{"compound": "diffusion of the pair of substitutional W and a vacancy on Si sites in bulk C11b MoSi2", "method": "RPBE", "remark": "not checked against measurements", "migration energy [eV]": 1.04}